Computed values

When a V_Se⁰ center (site 2 of 4) in triclinic MgHgSe₂ (space group #1) (32-atom cell) is calculated with evGW0@r²SCAN, the theoretical maximum gap around the Fermi energy is 2.049 eV and the theoretical E_LUMO − E_HOMO is 2.049 eV.
We ran DFT (r2SCAN) on cubic Nb₆MnRh (space group #200) and found that its unit-cell parameter a is 5.110 Å.
We ran HSE12 on a La_Ba center in tetragonal BaPt₂Zn₂ (space group #139) (1 in 5) and found that its near-Fermi-level density of states (DOS, window half-width ≈ 0.4 eV) is 0.289 states/eV per atom.
When a V_Pt⁰ center (next to 10 Pt and 2 Te) in tetragonal Pt₈Te (space group #139) (27-atom cell, Pt-rich) is calculated with DFT (r2SCAN), the ΔEf is -0.1 eV.
We ran SevenNet-l3i5 (machine-learned potential) on the (001) surface of wolframite-type GaTaO4 (space group P2/c) (7.4 Å film) and found that its surface energy per unit area is 1.3 J m⁻².
When trigonal HfNb₂V₃N₆ (space group #156) is calculated with mBEEF, the near-Fermi-level density of states (DOS, window half-width ≈ 0.4 eV) is 0.353 states/eV per atom.
We ran DFT (r2SCAN) on a W_Mg center in calcium titanate-type MgAl₂O₄ (1 in 6) and found that its total spin magnetic moment of the cell is 2 μB and its highest spin magnetic moment among all atomic sites is 1.104 μB.
When Sn2SiTeSe2S (space group Cm) is calculated with DFT-PBEsol, the electron effective mass is 0.46 m₀.
We ran hybrid DFT (HSE06) on a P_S center (site 1 of 5) in triclinic Cs₂Ba₃Cu₂Sb₂S₁₀ (space group #2) (1 in 20) and found that its unit-cell parameter a is 7.523 Å, its b lattice parameter is 9.023 Å, its lattice parameter c is 9.469 Å, its average distance from the dopant site to its 3 nearest neighbors is 2.366 Å and its change in cell volume per atom is 0.852 %.
When a neutral H interstitial in TaMo15 (space group Pm-3m) (32-atom cell, Ta-rich) is calculated with DFT-PBEsol, the ΔEf is 0.5 eV.
When orthorhombic Ga₂SbAs (space group #65) is calculated with hybrid DFT (HSE06), the theoretical bandgap energy is 0.7 eV. In the lab, GaAs0.5Sb0.5 (alloy, F-43m) shows a band gap of 0.81 eV.
We ran DFT (r2SCAN) on monoclinic SnTaO₃ (space group #5) (remark: doubtful: the gap is so narrow that the bands may be crossed or inverted) and found that its theoretical bandgap energy is 0.0 eV.
We ran vdW-DF2 on a Ge_Tl⁰ center in rhombohedral Tl₂MnGeCl₆ (space group #148) (30-atom cell) (remark: not the ground state) and found that its total spin magnetic moment of the cell is 13.99 μB and its highest spin magnetic moment among all atomic sites is 4.358 μB.
When a Mo_Hf center in tetragonal Hf₂Co₃NiSi₄ (space group #115) (1 in 8) is calculated with MACE-MPA-0 (machine-learned potential), the substitution energy E_sub is 2.4 eV.
When tetragonal Cs₂GeCl₅Br(100) surface (space group #107) (7.3 Å film) is calculated with hybrid DFT (HSE06), the ionization potential (IP) is 7.5 eV.
When a V_Ga⁰ center in orthorhombic La₅Pd₂Ga (space group #69) (32-atom cell, from the pure elements) is calculated with PET-MAD-S 1.6 (machine-learned potential), the ΔEf is 2.1 eV.